Computed values

When the C interstitial (C_i) in monoclinic ZrO2 (space group P21/c, monoclinic) is calculated with hybrid DFT (HSE06) (remark: a lower state may be missing; the host's gap may be too narrow; this method missed its lab check), the transition level (+2/+4) above E_v is 2.44 eV, the transition level (+2/+4) below E_c is 2.83 eV, the transition level (0/+2) above E_v is 3.68 eV and the transition level (0/+2) below E_c is 1.58 eV.
We ran DD-RSH-CAM on the Al interstitial (Al_i) in ZnTe (remark: a lower state may be missing; the guest may have taken a host atom's site; spin-orbit coupling matters here, and is left out; this method missed its lab check) and found that its double donor level (+1/+2) above E_v is 0.95 eV, its double donor level (+1/+2) below E_c is 1.86 eV, its transition level (-1/+1) above E_v is 2.45 eV and its transition level (-1/+1) below E_c is 0.36 eV.